According to r2SCAN, SrLaSi4N7 (P63mc) has a mn* parallel to the (001) plane of 0.44 m₀ and an effective electron mass in the c direction of 0.50 m₀. According to r2SCAN+rVV10, triclinic RbNpH2Cl8 (No. 2) has an effective mass of electrons in the [1−10] direction of 3.8 m₀. According to r2SCAN+rVV10, monoclinic Tl2OsBr4Cl2 (No. 12) has an effective electron mass along a* of 3.1 m₀, a me* along b of 7.5 m₀ and an effective electron mass in the c direction of 9.2 m₀. At the r2SCAN+rVV10 level, hexagonal W2MoTe2Se4 (No. 187) shows a mn* parallel to the (001) plane of 0.34 m₀ and an effective electron mass in the c direction of 6.6 m₀. According to r2SCAN, orthorhombic Ga2Al2As2O9 (No. 55) has an electron effective mass along a of 0.57 m₀, an effective electron mass in the c direction of 0.75 m₀ and a me* along b of 1.5 m₀. According to r2SCAN+rVV10, monoclinic RbScGeTe3 (No. 11) has a me* along b of 0.14 m₀, an effective electron mass at 4° to the a direction of 1.8 m₀ and an electron mass 4° off the ab-plane normal of 7.2 m₀. At the r2SCAN level, rhombohedral Al2(CN2)3 (No. 167) shows a mn* parallel to the (001) plane of 1.3 m₀ and an effective electron mass in the c direction of 0.73 m₀. According to r2SCAN+rVV10, tetragonal Tl2CuCdCl6 (No. 87) has a mn* parallel to the (001) plane of 2.9 m₀ and an effective electron mass in the c direction of 16 m₀. At the r2SCAN+rVV10 level, monoclinic Sr3BiAs (No. 14) shows an effective mass mn* for electrons 15° away from [101] of 0.15 m₀, an effective mass mn* for electrons 13° away from [10−1] of 0.17 m₀ and a me* along b of 0.21 m₀. According to r2SCAN+U, monoclinic Ba3CrSn2O9 (No. 12) has a me* along b of 1.5 m₀ and an effective electron mass in the c direction of 28 m₀. According to r2SCAN, CaP2O6 (P21/c) has an electron mass 8° off the ab-plane normal of 0.59 m₀ and a me* perpendicular to that axis of 0.55 m₀. At the r2SCAN level, rhombohedral CsK2CoH6 (No. 148) shows a mn* parallel to the (001) plane of 0.67 m₀ and an effective electron mass in the c direction of 0.72 m₀. According to r2SCAN+U+rVV10, triclinic Fe2(C2O4)(HPO4)2·2H2O (No. 2) has an electron effective mass along a of 35 m₀. At the r2SCAN level, monoclinic Lu2O2(O2) (No. 12) shows an electron effective mass in a direction tilted 25 degrees from the c axis of 2.4 m₀, a me* along b of 4.6 m₀ and an electron effective mass at 25° from the normal to the bc plane of 5.1 m₀. According to r2SCAN+rVV10, monoclinic Rb2ZnNp2S6 (No. 12) has a me* along b of 4.0 m₀ and an electron effective mass along a of 12 m₀. At the r2SCAN+U level, tetragonal Cr4WF12 (No. 139) shows a mn* parallel to the (001) plane of 1.2 m₀ and an effective electron mass in the c direction of 2.3 m₀. According to r2SCAN+U, rhombohedral Na2Ni3Cl8 (No. 166) has a mn* parallel to the (001) plane of 3.8 m₀. At the r2SCAN+rVV10 level, BaUS3 (Imma) shows an effective electron mass in the c direction of 1.1 m₀, a me* along b of 1.8 m₀ and an electron effective mass along a of 5.0 m₀. According to r2SCAN+rVV10, triclinic C14H26N4O8S (No. 1) has an effective mass mn* for electrons 32° away from [101] of 5.3 m₀, an effective mass mn* for electrons 19° away from [10−1] of 11 m₀ and an electron effective mass me* (12° off the b-axis) of 25 m₀. At the r2SCAN level, orthorhombic TbErAg2Se4 (No. 35) shows an electron effective mass along a of 0.40 m₀, an effective electron mass in the c direction of 0.43 m₀ and a me* along b of 0.57 m₀. According to r2SCAN+rVV10, Rb2MgTe2 (Ibam) has an effective electron mass in the c direction of 0.24 m₀, an electron effective mass along a of 0.25 m₀ and a me* along b of 0.27 m₀. At the r2SCAN+rVV10 level, monoclinic Tl3Cu3Ta2S8 (No. 5) shows an effective mass mn* for electrons 15° away from [10−1] of 0.69 m₀, a me* along b of 0.97 m₀ and an electron mass 34° off the ab-plane normal of 1.6 m₀. According to r2SCAN+rVV10, Ba3Sc2Sb4 (C2/m) has an electron effective mass in a direction tilted 3 degrees from the c axis of 1.6 m₀, a me* along b of 1.6 m₀ and an electron effective mass at 3° from the normal to the bc plane of 10 m₀. At the r2SCAN+rVV10 level, trigonal Bi4GeTe7 (No. 164) shows a mn* parallel to the (001) plane of 0.23 m₀ and an effective electron mass in the c direction of 0.93 m₀. Experimentally, it has an electron mass of 0.27 m_e (conductivity mass, strongly degenerate n-type, reflectivity) and an electron mass of 0.27 m_e (298 K, conductivity mass, strongly degenerate n-type, plasma-edge reflectivity).